| crystal | space group | case | method | remark | result |
|---|---|---|---|---|---|
| P21/c monoclinic phase of ZrO₂ with Ca dopants at 6.25% of cation sites and charge-neutralizing O vacancies at 3.12% of sites | - | fully relaxed Zr₃₀Ca₂O₆₂ supercell, one special quasi-random structure | r2SCAN+rVV10 | - | mean Bader charge of Ca 1.57 e; mean Bader charge of Zr 2.68 e; mean Bader charge of O -1.34 e |
| amorphous Ga₂O₃ (a-Ga₂O₃) | - | O atom (bonded to 3 Ga; 3.07 Å from the defect) at interstitial H (charge -1; as H on metal; nearest metals Ga at 1.5 Å, Ga at 2.9 Å, Ga at 2.9 Å, Ga at 3.0 Å and Ga at 3.3 Å) | r2SCAN | not checked against measurements; a learned potential made the glass; usually not the lowest form at this charge; without the cell's charged background, about 0.2 eV higher per unit of positive charge; with the core hole its sign may differ | initial-state O 1s binding-energy shift (relative to its element's mean in the defect-free film) -0.13 eV; initial-state O 1s binding-energy shift (relative to the same atom without the defect) -0.22 eV |
| amorphous In-Ga-Zn oxide (In:Ga:Zn = 5:1:6) | - | In atom (bonded to 5 O; 3.34 Å from the defect) at an O vacancy holding two H (charge +2; as one H on metal and a hydroxyl; the missing O was bonded to 3 In; nearest metals In at 2.0 Å, In at 2.3 Å, In at 2.6 Å, In at 2.9 Å and In at 3.3 Å) | r2SCAN | not checked against measurements; a learned potential made the glass; without the cell's charged background, about 0.2 eV higher per unit of positive charge; with the core hole its sign may differ | initial-state In 1s binding-energy shift (relative to its element's mean in the defect-free film) 0.12 eV; initial-state In 1s binding-energy shift (relative to the same atom without the defect) 0.02 eV |
| decomposition of chemisorbed or physisorbed AlClI₃ to surface-bound AlI₃ and Cl on Al/Ni-terminated NiAl(110) | - | - | RPBE//rev-vdW-DF2 | an adsorbate has partly split; no saddle was found on the path | energy of the proposed path's top above the adsorbed reactant 0.74 eV |
| amorphous In-Ga-Zn oxide (In:Ga:Zn = 3:1:2) | - | O atom (neighbours Ga at 1.83 Å (which has 4 O), Zn at 1.98 Å (4 O), In at 2.16 Å (5 O), In at 2.57 Å (5 O); 3.87 Å from the defect) at an O vacancy (charge +2; the missing O was bonded to 3 In and 1 Zn; nearest metals Zn at 1.9 Å, In at 2.3 Å, In at 2.4 Å, In at 2.6 Å and In at 3.4 Å) | HSE06 on r2SCAN geometries | such values missed their lab check; a learned potential made the glass; includes a lasting rearrangement of the glass | quadrupole coupling C_Q of ¹⁷O -3.94 MHz; field-gradient asymmetry η 0.49 |
| gaseous GaH(OH)2 | - | name: hydridodihydroxogallium | B2GP-PLYP-D3(BJ)//ωB97X-D3(BJ) | not checked against measurements | vertical ionization energy 11.40 eV; adiabatic ionization energy 10.63 eV; adiabatic electron affinity 0.19 eV; anion vertical detachment energy 1.27 eV |
| ZrHfO₄ | Pc | N at the O position, polar orthorhombic phase, Hf and Zr in alternate (001) planes, charge 0, spin 1/2, on the O site with 2 Hf and 1 Zr at a mean 2.11 Å, about C1 symmetry, nucleus: Zr with 6 O at 2.04 to 2.29 Å and 1 N at 2.20 Å, 2.2 Å from the atom with the most spin | PBEsol on HSE06 geometries | this charge is never the stable one; the isotropic part lacks core polarization | axial ⁹¹Zr hyperfine coupling b (A∥ = a + 2b) -0.69 MHz |
| α-cristobalite SiO₂(101) with a surface Si-H density of 4.9 nm⁻² | - | tricarbonyl(trimethylenemethane)ruthenium adsorbed, simulation cell cross-section 1.63 nm² | HSE06-D3(BJ)//r2SCAN+rVV10 | not checked against measurements | molecular adsorption energy (negative if bound) -0.50 eV |
| atomic Cl adsorbed on Mo(110) precovered with 5.3 C per nm² | - | 1.12 nm² cell | rev-vdW-DF2 | the surface itself rearranges; the layer has a lower arrangement that the search missed | shortest bond from adsorbate Cl to surface Mo 2.50 Å |
| amorphous oxide with a metal composition of In:Ga:Zn = 1:3:2 | - | O atom (bonded to 1 In and 2 Ga; 2.54 Å from the defect) at an O vacancy holding one H (charge -1; as H on metal; the missing O was bonded to 1 In and 2 Ga; nearest metals Ga at 1.5 Å, Ga at 1.7 Å, In at 2.7 Å, Zn at 3.1 Å and In at 3.5 Å) | r2SCAN | not checked against measurements; a learned potential made the glass; metals trap two of the electrons, and in HSE06 such forms are almost never as stable as charge +1; without the cell's charged background, about 0.2 eV higher per unit of positive charge; with the core hole its sign may differ | initial-state O 1s binding-energy shift (relative to its element's mean in the defect-free film) -0.10 eV; initial-state O 1s binding-energy shift (relative to the same atom without the defect) 0.00 eV |
| amorphous Si₃N₄ with 4.3 NH₂ and 4.3 NH per 100 Å² of surface | - | reaction N-H* + Hf(NMe2)4 → N-Hf(NMe2)3* + HNMe2 (Hf(NMe2)4 = tetrakis(dimethylamido)hafnium) at a full inhibitor layer of acetylacetone (enol) (bound by Hacac + NH2* → C5H7O2* + NH3; 3.4 per nm²), less one molecule per cell,, simulation cell cross-section 1.16 nm² | r2SCAN+rVV10 | not checked against measurements; its edge-sharing tetrahedra may be unusually reactive; one patch of a glass that a learned potential made; the slab has a lower form | transition-state energy (relative to the separated reactants) 1.14 eV; activation barrier (from the adsorbed state) 2.21 eV; shift of the transition-state energy by the inhibitor (inhibited less uninhibited surface, each at its best site) 2.05 eV; reaction energy (from the separated reactants to the adsorbed products) 0.68 eV; reaction energy (from the separated reactants to the separated products) 0.67 eV |
| rutile SnO₂ | - | Sn vacancy, charge -1, spin 1/2, about C1 symmetry, nucleus: O with 3 Sn at 2.05 to 2.09 Å, 2.57 Å from the atom with the most spin | DD-PBE0 on HSE06 geometries | the state is in doubt | isotropic ¹⁷O hyperfine coupling a -10.7 MHz; axial ¹⁷O hyperfine coupling b (A∥ = a + 2b) -6.06 MHz; quadrupole coupling eQVzz/h of ¹⁷O 6.63 MHz; net spin on the atom (in its Voronoi cell) 0.031 electrons |
| non-crystalline Al₃O₃N | - | reaction Al-N + H2O → Al-OH + H-N of one molecule with one Al-N bond, at one 1.82 Å bond picked as typical, with the attacked Al bonded to 2 O and 2 N, and the leaving N to 4 Al at angles of 106°, 115° and 127° to the bond, in the product | r2SCAN+rVV10 | a learned potential made the glass; other bonds change too; the attacked bond doesn't fully break | distance from the attacked Al to the leaving N 1.83 Å; distance from the attacked Al to the molecule's O 1.90 Å; distance from the molecule's O to the transferred H 3.26 Å; distance from the leaving N to the transferred H 1.02 Å |
| baddeleyite-type HfO₂ | - | Si at the Hf position complexed with Si at the Hf position, charge -2, C1 symmetry, local vibrational mode: the 2nd highest of 2, mainly a stretch of O-Si | r2SCAN | its lab check passed, but had no case like this; may lie within the host's longitudinal optical band | isotope shift of the harmonic wavenumber (³⁰Si in place of ²⁸Si at both of the defect's Si) -9.0 cm-1; isotope shift of the harmonic wavenumber (¹⁸O in place of ¹⁶O at an O 1.66 Å from the defect's Si) -13.5 cm-1 |
| amorphous InGaZnO₄ (a-InGaZnO₄) | - | O atom (bonded to 1 In, 1 Ga and 2 Zn; to 1 In, 1 Ga and 1 Zn without the defect; 3.79 Å from the defect) at interstitial H (charge +1; as a hydroxyl; nearest metals Zn at 2.3 Å, Zn at 2.6 Å, Zn at 2.6 Å, Zn at 2.7 Å and Ga at 2.8 Å) | HSE06 on r2SCAN geometries | such values missed their lab check; a learned potential made the glass | quadrupole coupling C_Q of ¹⁷O 2.15 MHz |
| decomposition of adsorbed Al(N(CH₃)₂)Br₂ to surface-bound Al(N(CH₃)₂)Br and one Br adatom on the Al-terminated (110) surface of Al₃Ti | - | - | rev-vdW-DF2 | this method missed its lab check | activation barrier from the adsorbed reactant 0.16 eV; energy of the transition state relative to the gas-phase reactant -2.41 eV |
| H₃PO₄-assisted Si-N hydrolysis step in aqueous etching of SiCN (modeled by the Si(OH)₃-N(CH₃)₂ cluster) | - | associative pathway, 3 additional explicit waters, etchant concentration 1 mol/L | ωB97M-V/C-PCM//B3LYP-D4 | this method missed its lab check; in ωB97M-V/SMD it lies below a neighboring minimum, so is no barrier from that side | Gibbs energy of the second transition state relative to the separated reactants (H transfer, 25 °C) -4.4 kJ/mol |
| gas-phase electron-impact dissociative ionization Al(CF₃) + e⁻ → Al⁺ + CF₃ + 2e⁻ | - | - | CCSD(T)//ωB97X-D3(BJ) | not checked against measurements | thermochemical threshold energy at 0 K 9.06 eV |
| Ru(butadiene)(ethylbenzene)/HCOOH thermal ALD process for Ru on Ru(10-15) | - | doses: 10 Pa for 2 s then 100 Pa for 10 s, with 5 s purges, PhEt: ethylbenzene | a mean-field microkinetic model on optB88-vdW//rev-vdW-DF2 (worse than guessing on published processes) | this model missed its lab check; every site acts as a step edge in the model; the precursor already loosens a ligand as it lands; the model has no sink for the precursor's carbon, so any that stays limits growth; self-limited growth; may be a numerical spike; the cycles swing, perhaps falsely, and their mean is taken | net Ru growth per cycle (400 °C) 1.1 atoms/nm² |
| aqueous cleavage of the Si-P bond of SiH2(OH)-PH2 (a cluster model of phosphorus-doped silicon) by HF2⁻ | - | associative pathway, 3 additional explicit waters, etchant concentration 1 mol/L | LC-ωPBE-D3(BJ)/SMD//B3LYP-D4 | this method missed its lab check | Gibbs energy of the reactant complex relative to the separated reactants (25 °C) 21.5 kJ/mol; Gibbs energy of the intermediate relative to the separated reactants (adduct, 25 °C) 33.2 kJ/mol; Gibbs energy of the second transition state relative to the separated reactants (Si-P breaks and H transfer, 25 °C) 42.2 kJ/mol; Gibbs energy of the product complex relative to the separated reactants (25 °C) -68.6 kJ/mol |
| reaction MoI4* + SiCl3* → MoI3* + SiCl3I* on Si-terminated hexagonal MoSi2(10-11) | - | - | RPBE//rev-vdW-DF2 | this method puts whole depositions too far uphill; the surface itself rearranges | reaction energy (each species adsorbed separately) 0.05 eV |
| gas-phase bond fission of FeBr(CO) yielding Fe(CO) + Br | - | - | CCSD(T)//ωB97X-D3(BJ) | not checked against measurements; a ground state's spin is unsure | bond dissociation energy at 0 K 4.37 eV |
| reaction Rh(EtCp)* + H* → Rh* + EtCpH* on Rh(111) | - | EtCpH: 1-ethylcyclopentadiene | rev-vdW-DF2 | this method missed its lab check; the saddle is only one stage's, and another may be higher; DFT didn't follow the whole path | activation barrier from the separately adsorbed reactants 1.37 eV |
| gas-phase ion-pair formation e⁻ + Rh(MeCp)(cod) → Rh(cod)⁺ + MeCp⁻ + e⁻ | - | cod: 1,5-cyclooctadiene | r2SCAN-D4//ωB97X-D3(BJ) | not checked against measurements | thermochemical threshold energy at 0 K 8.24 eV |
| free pair of neutral germanium and lead atoms | - | zero of energy at infinitely separated atoms, lowest electronic state obtained | scalar-relativistic ωB97M-V | not checked against measurements; lacks spin-orbit coupling, which matters here | interaction energy (1.8 Å apart) 4.602 eV; interaction energy (2 Å apart) 0.674 eV; interaction energy (2.2 Å apart) -1.257 eV; interaction energy (2.4 Å apart) -1.972 eV |
| interstitially incorporated Cu in amorphous Si₂N₂O | - | charge 0 e, most stable site in each amorphous cell, cell-averaged | r2SCAN+rVV10 on r2SCAN geometries | not checked against measurements; a learned potential made the glass; charge or spin leaves the guest in some cells; an electronic state is unsure; the guest binds to a flaw of the glass in some cells | solution energy (against bulk Cu) 1.95 eV; solution energy (against a free Cu atom) -2.18 eV |
| IrCuB | Fdd2 | r2SCAN structure, axes c < a < b | LAK | - | product ρλ of resistivity and mean free path (constant mean free path, along a) 51.0 ×10⁻¹⁶ Ω m²; product ρλ of resistivity and mean free path (constant mean free path, along b) 41.8 ×10⁻¹⁶ Ω m²; product ρλ of resistivity and mean free path (constant mean free path, along c) 33.7 ×10⁻¹⁶ Ω m²; product ρλ of resistivity and mean free path (constant mean free path, from the conductivity's mean over directions) 41.0 ×10⁻¹⁶ Ω m² |
| HCl adsorbed on bare InP(110) | - | coverage 0.68 per nm², intact | r2SCAN+rVV10 | this method missed its lab check; at best metastable, as a reacted form is lower in r2SCAN+rVV10 | adsorption energy (negative if bound) -0.37 eV |
| the gas-phase dissociative ionization e⁻ + Mo(O2CH)3 → Mo(O2CH)2⁺ + O2CH + 2 e⁻ | - | - | r2SCAN-D4//ωB97X-D3(BJ) | not checked against measurements | thermochemical threshold energy at 0 K 11.81 eV |
| an isolated pair of neutral B and F atoms | - | lowest electronic state found, relative to the separate atoms | scalar-relativistic LDA | not checked against measurements | interaction energy (0.6 Å apart) 67.06 eV; interaction energy (0.7 Å apart) 29.47 eV; interaction energy (0.8 Å apart) 9.553 eV; interaction energy (0.9 Å apart) -0.762 eV; interaction energy (1 Å apart) -5.882 eV; interaction energy (1.1 Å apart) -8.202 eV |
| anatase TiO₂:Be,H (1 Be replacing Ti, 2 interstitial H, 8-formula-unit cell) | - | most stable configuration found, cell and ions fully relaxed, P1 symmetry, ideal anatase axes (a ≤ b), single-domain response at fixed strain, T = 0 K | r2SCAN+rVV10 with PBEsol's Born charges and ε∞ | this method missed its lab check | mean static permittivity 34.9; static permittivity along a 36.3; static permittivity along b 45.0; static permittivity along c 23.3 |
| surface reaction C₂H₄* + O* ⟶ CH₂CH* + OH* on the Ir(211) slab | - | - | RPBE//rev-vdW-DF2 | - | activation barrier from the separately adsorbed reactants 1.75 eV |